Simulation summary

Q: What does PBE+D3 give for a (11-20) slab of TlAlPAs (space group P3m1, no. 156) (8.2 Å film)?
A: The EA is 4.18 eV.

Task: estimate the PBE0@PBE result for a (110) slab of antifluorite potassium hexachloroplatinate(IV) (13.7 Å film).
Answer: EA 4.54 eV

When PbS (Fm-3m) is measured, the electron affinity is 4.6 eV (300 K).
Q: What does PBEsol give for a (001) slab of galena (lead(II) sulfide) (8.9 Å film)?
A: The EA is 3.58 eV.

Task: estimate the rSCAN result for the (110) surface of chalcopyrite ZnSnAs2 (space group I-42d) (6.2 Å film).
Answer: EA 5.00 eV

Task: estimate the r2SCAN result for a (10-10) slab of cobalt(III) fluoride (space group R-3c, no. 167) (7.4 Å film) (remark: not the ground state).
Answer: EA 7.69 eV

Task: estimate the PBEsol result for a (100) slab of ordered Cd₀.₈Zn₀.₂Te (space group Imm2, no. 44) (4.6 Å film).
Answer: EA 3.19 eV

Q: What does PBE+D3 give for a (100) slab of ordered Ga₀.₈Al₀.₂P (space group Imm2, no. 44) (7.8 Å film)?
A: The EA is 4.11 eV.

Task: estimate the PBEsol result for the (010) surface of GeHfO4 (space group P21/m) (5.8 Å film).
Answer: EA 3.32 eV

Task: estimate the PBEsol0 result for a two-dimensional crystal of GeSSe (space group P3m1, no. 156) (3 layers) (remark: doubtful: the step to a band edge, which was taken from another method's bands, may not hold here).
Answer: EA 5.95 eV

Q: What does LDA give for a two-dimensional crystal of ordered W₀.₅Mo₀.₅O₃ (space group Pmn2₁, no. 31) (1 layer) (remark: doubtful)?
A: The EA is 7.69 eV.

Q: What does PBEsol give for a two-dimensional crystal of BiSbSe₃?
A: The EA is 5.03 eV.

Task: estimate the PBEsol result for a (010) slab of ordered Cd₀.₇₅Hg₀.₂₅Te (space group Cm, no. 8) (4.6 Å film).
Answer: EA 3.41 eV

Task: estimate the PBEsol result for a (001) slab of lutetium tantalate (space group P2/c, no. 13) (10.5 Å film).
Answer: EA 3.08 eV

Task: estimate the HSE06 result for a two-dimensional crystal of BiNbS₂Se₂ (space group Pm, no. 6) (2 layers) (remark: doubtful).
Answer: EA 5.14 eV

Task: estimate the PBE+D3 result for a two-dimensional crystal of Sb₂SSeTe (space group P2₁/m, no. 11) (1 layer).
Answer: EA 4.23 eV

Task: estimate the PBEsol+D3 result for a neutral missing Cd atom in a sheet of CdBiO₂Cl (20-atom cell).
Answer: EA 5.88 eV

Task: estimate the LDA result for a sheet of HfSe2.
Answer: EA 5.21 eV

Q: What does PBEsol give for a (010) slab of ordered In₀.₅Ga₀.₅N (space group Pmc2₁, no. 26) (11.8 Å film)?
A: The EA is 4.70 eV.

In the lab, SiO2 (amorphous) shows an electron affinity of 0.9 eV (298 K).
Q: What does PBE0@PBE give for a (100) slab of rutile-type silicon dioxide (4.2 Å film)?
A: The EA is 3.40 eV.

Task: estimate the r2SCAN result for a (110) slab of ordered Sn₀.₂₅Si₀.₇₅ (space group C2/m, no. 12) (3.9 Å film, hydrogen-capped).
Answer: EA 2.70 eV

Task: estimate the PBEsol result for a (11-20) slab of ordered Sc₀.₅Al₀.₅N (space group R-3m, no. 166) (7.6 Å film).
Answer: EA 3.07 eV

Task: estimate the PBE result for a two-dimensional crystal of hafnium nitride chloride (space group Pmmn, no. 59) (1 layer).
Answer: EA 3.92 eV

Q: What does LDA give for a (010) slab of YScN₂ (space group C2/m, no. 12) (5.0 Å film)?
A: The EA is 2.80 eV.

Q: What does PBE give for the (110) surface of pyrite-type ZnSe2 (space group Pa-3) (6.6 Å film)?
A: The EA is 4.22 eV.

Task: estimate the PBE+D3(BJ) result for a sheet of WMo3S8 (space group Cm) (2 layers) (remark: doubtful).
Answer: EA 4.12 eV

In experiments on GaSe (phase not stated), the electron affinity is 3.35 eV.
Q: What does rev-vdW-DF2 give for a two-dimensional crystal of β-gallium(II) selenide (space group P6₃/mmc, no. 194) (1 layer)?
A: The EA is 4.16 eV.

Q: What does PBEsol give for a (010) slab of orthorhombic barium chloride (7.0 Å film)?
A: The EA is 1.90 eV.

In the lab, SnS2 (P-3m1) shows an electron affinity of 4.16 eV (single crystal, 300 K, slight surface contamination, possible band bending, XPS and IPES).
Task: estimate the HSE06@PBE result for a two-dimensional crystal of 4H-tin(IV) sulfide (2 layers).
Answer: EA 5.04 eV

Q: What does LDA give for a (100) slab of trirutile magnesium tantalate (9.5 Å film)?
A: The EA is 5.13 eV.

Task: estimate the PBE0@PBE result for a (11-20) slab of BaHgO₂ (space group R-3m, no. 166) (4.2 Å film).
Answer: EA 1.45 eV

Task: estimate the PBE result for a (110) slab of rubidium auride (space group Pm-3m, no. 221) (8.9 Å film).
Answer: EA 2.80 eV

Q: What does r²SCAN+D3(BJ) give for a two-dimensional crystal of HfPtS₄ (space group P2/m, no. 10) (1 layer) (remark: doubtful: the cell's symmetry or starting geometry may have kept it from a lower structure)?
A: The EA is 5.23 eV.